First-principles data

formula & space group & system & theory & remark & substitution energy [eV] \\
\hline
SrCa$_7$ & Fm$\bar{3}$m, no. 225 & Zr$_{\mathrm{Sr}}$ defect, 1 out of 4 & rev-vdW-DF2 & doubtful: it includes the strain energy of another functional's geometry & 1.6 \\
WRh$_3$ & P6$_3$/mmc, no. 194 & Ir$_{\mathrm{Rh}}$ defect, 1 out of 18 & r2SCAN+SOC & doubtful: it includes the strain energy of another functional's geometry & -0.2 \\